{"formula": "tetragonal Tl2InGaTe4", "sg": "#121", "xc": "r²SCAN+rVV10", "volume per atom [Å^3/atom]": 32}
{"formula": "TiNb2Ge2", "sg": "Pmc21", "xc": "r2SCAN", "mass density [g/cm³]": 7.65, "E_hull (compound itself excluded from the hull) [meV/atom]": 13, "cohesive energy E_c [eV/atom]": 5.66, "D(E_F) [per eV per atom]": 0.29}
{"formula": "trigonal NaCa3N", "sg": "#156", "xc": "r2SCAN", "electrical resistivity due to phonon scattering at 300 K in the direction of highest conductivity, calculated with r²SCAN [micro-ohm cm]": 6.22, "r2SCAN electrical resistivity anisotropy ratio (max/min)": 40.68, "Ziman resistivity ρ_e-ph at T = 77 K (r²SCAN) [micro-ohm cm]": 1.44, "temperature coefficient of resistivity (TCR) due to electron-phonon scattering at 300 K, calculated with r2SCAN [% per K]": 0.37, "r2SCAN Drude scattering time τ at 300 K [fs]": 53.1, "Drude plasma frequency calculated with r2SCAN [eV]": 3.16}
{"formula": "rhombohedral CsSbSe2", "sg": "#166", "xc": "r2SCAN", "formation enthalpy [eV/atom]": -0.8}
{"formula": "orthorhombic BaSn2Te2S", "sg": "#44", "case": "start: r²SCAN", "xc": "G₀W₀@r²SCAN", "smallest vertical quasi-particle gap at the G₀W₀ level with an r²SCAN reference [eV]": 0.84, "offset of the smallest direct gap above the band gap in G0W0 starting from r2SCAN [eV]": 0.00}
{"formula": "hexagonal NaHgP", "sg": "#194", "xc": "r2SCAN", "mass density [g/cm³]": 6.13, "E_hull (compound itself excluded from the hull) [meV/atom]": 67, "cohesive energy E_c [eV/atom]": 1.93, "D(E_F) [per eV per atom]": 0.02}
{"formula": "La3PdAl3Ge2", "sg": "P-62m", "xc": "PBE", "volume per atom [Å^3/atom]": 23}
{"formula": "Pb2(BO3)F", "sg": "Cm", "xc": "r2SCAN", "mass density [g/cm³]": 6.81, "E_hull (compound itself excluded from the hull) [meV/atom]": 32, "cohesive energy E_c [eV/atom]": 5.06}